DFT results

Within r2SCAN, tetragonal Mg₅Pt₄Cu (P4/mmm) is found to have a computed band gap in the presence of spin-orbit coupling of 0.00 eV. tetragonal In₂BiP (I4̄2d) was studied in HSE06, where its computed band gap in the presence of spin-orbit coupling equals 0.06 eV.